Computed values

When Mg5VN5 (space group Pbcm, #57) is calculated with r2SCAN, the atomic volume is 11.4 Å3/atom. When Zn3BeSe4 (space group P-43m, #215) is calculated with Boltzmann equation in r2SCAN, the proportion of κL due to wave-like phonon tunnelling at 300 K (Boltzmann equation, r2SCAN) is 0.95 %, the highest-to-lowest directional ratio of lattice thermal conductivity κl at 300 K obtained by solving the BTE with r2SCAN force constants is 1.00, the smallest eigenvalue of the κL tensor at 300 K (r2SCAN-BTE) is 15.97 W m-1 K-1, the average phonon linewidth-to-frequency ratio at 300 K from the Boltzmann transport equation with r2SCAN is 0.67 % and the mean phonon thermal conductivity at 300 K calculated with the r2SCAN functional is 16.0 W m-1 K-1. When ordered MgTe0.25Se0.75 (space group R3m, #160) is calculated with Boltzmann equation in r2SCAN+rVV10, the proportion of κL due to wave-like phonon tunnelling at 300 K (Boltzmann equation, r2SCAN) is 1.05 %, the highest-to-lowest directional ratio of lattice thermal conductivity κl at 300 K obtained by solving the BTE with r2SCAN force constants is 1.58, the smallest eigenvalue of the κL tensor at 300 K (r2SCAN-BTE) is 8.29 W m-1 K-1, the average phonon linewidth-to-frequency ratio at 300 K from the Boltzmann transport equation with r2SCAN is 0.76 % and the r2SCAN BTE lattice thermal conductivity at 300 K, averaged over x, y and z is 11.49 W m-1 K-1. We ran r2SCAN+U on RbNiAsO4 (space group R-3, #148) and found that its E(lowest collinear) − E(noncollinear) is 0.0 meV per magnetic atom, its frozen-geometry noncollinear (NCL) energy gain is 0.0 meV per magnetic atom, its E(lowest coplanar or collinear) − E(noncoplanar) is 0.0 meV per magnetic atom, its energy gain of the lowest magnetic state found (collinear or noncollinear) over the trial's own order is 0.0 meV per magnetic atom, its resultant moment per magnetic site with spin orientations relaxed is 0.00 Bohr magnetons and its net magnetization after relaxing the spin orientations is 0.00 T. We ran r2SCAN on the (10-11) Hf2Te3 surface (space group R-3, #148) and found that its E_surf is 0.58 J m-2. We ran r2SCAN+rVV10 on Ba2PbCeO6 (space group R-3) and found that its D_calc is 7.33 g/cc, its energy above the convex hull of competing phases is -11 meV per atom and its crystal binding energy relative to isolated atoms is 5.66 eV per atom. We ran r2SCAN on CsAg6Cl12 (space group R-3) and found that its TD-DFT optical penetration depth δp at λ = 30.4 nm is 34.1 nm, its TD-DFT optical penetration depth δp at λ = 58.4 nm is 9.9 nm, its TD-DFT reflectivity R at λ = 30.4 nm is 0.42 %, its TD-DFT reflectivity R at λ = 58.4 nm is 8.7 % and its α⁻¹(30.4 nm)/α⁻¹(58.4 nm) is 3.4. We ran r2SCAN+rVV10, with independent particles on Ba2Sn2Bi (space group P4/mbm) and found that its extinction coefficient k of the film at 193 nm is 1.81 and its thin-film refractive index (n) at λ = 193 nm is 0.98. When geikielite (MgTiO3) (space group R-3) is calculated with PBEsol, with HSE06's band energies, the acoustic-phonon share of the inverse hole mobility 1/μh (nearest 5%) is 15 %, the hole momentum relaxation time is 6 fs, the mobility of holes in the c direction for tetragonal, trigonal or hexagonal symmetry is 2 cm²/(V s), the hole mobility along the highest-mobility axis (full matrix elements) is 3 cm²/(V s), the thermopower magnitude at a hole density of 10¹⁸ cm⁻³ from the same model is 750 μV/K and the density of states effective mass m*d of holes from HSE06 bands is 11.88 m₀. We ran Boltzmann equation in r2SCAN+rVV10 on Sr3SiO (space group Pnma, #62) and found that its proportion of κL due to wave-like phonon tunnelling at 300 K (Boltzmann equation, r2SCAN) is 11.89 %, its highest-to-lowest directional ratio of lattice thermal conductivity κl at 300 K obtained by solving the BTE with r2SCAN force constants is 1.05, its smallest eigenvalue of the κL tensor at 300 K (r2SCAN-BTE) is 2.72 W m-1 K-1, its average phonon linewidth-to-frequency ratio at 300 K from the Boltzmann transport equation with r2SCAN is 2.68 % and its average lattice thermal conductivity at 300 K (r2SCAN+rVV10) is 2.79 W m-1 K-1. When the (11-20) ordered YMg0.5Zn1.5 surface (space group P-3m1, #164) is calculated with r2SCAN, the work function φ is 3.69 eV. We ran HSE06 on Rb2SiS3 (space group C2/m, #12) and found that its net spin moment is 0.00 μ_B/atom.